According to r²SCAN, ZrNiBC in P4/nmm has a shortest B–C distance of 1.52 Å, a shortest Ni–B distance of 2.06 Å and a shortest Zr–C distance of 2.21 Å.
At the r²SCAN level, ordered Ba0.5Ca0.5MgSi in P-3m1 shows a shortest Mg–Si distance of 2.73 Å, a shortest Ca–Mg distance of 3.07 Å and a shortest Ba–Si distance of 3.59 Å.
According to r2SCAN+rVV10, Br6IK in P1 has a shortest Br–Br bond length of 2.38 Å, a shortest I–Br distance of 2.65 Å and a shortest K–Br distance of 3.22 Å.
At the r2SCAN+rVV10 level, BiNRhSr2 in P4/mmm shows a shortest Rh–N distance of 1.87 Å, a shortest Sr–N distance of 2.84 Å and a shortest Sr–Bi distance of 3.41 Å.
At the r²SCAN level, Ru7Sb6Ti4 in Im-3m shows a shortest Ru–Sb distance of 2.60 Å and a shortest Ti–Ru distance of 2.96 Å.
According to r²SCAN, NiInTaSe3 in P21/m has a shortest Ni–Se distance of 2.35 Å, a shortest Ta–Se distance of 2.50 Å and a shortest In–Se distance of 3.04 Å.
According to r2SCAN+rVV10, AgI6Pa in C2/m has a shortest Pa–I distance of 2.92 Å and a shortest Ag–I distance of 2.96 Å.
According to r²SCAN, Au2CaSi2 in P4/nmm has a shortest Au–Si distance of 2.43 Å and a shortest Ca–Si distance of 3.23 Å.
At the r²SCAN level, Ga2In4LaPd in P4/mmm shows a shortest Ga–Ga bond length of 2.39 Å, a shortest Pd–In distance of 2.76 Å and a shortest La–Ga distance of 3.46 Å.
At the r2SCAN+rVV10 level, Bi2Pb5S8 in P-3m1 shows a shortest Bi–S distance of 2.74 Å and a shortest Pb–S distance of 2.95 Å.
At the r²SCAN level, CoPt4Sc5 in P4/mmm shows a shortest Sc–Co distance of 2.78 Å and a shortest Sc–Pt distance of 2.82 Å.
At the r2SCAN+rVV10 level, I6K2Se in I4/m shows a shortest Se–I distance of 2.82 Å and a shortest K–I distance of 3.64 Å.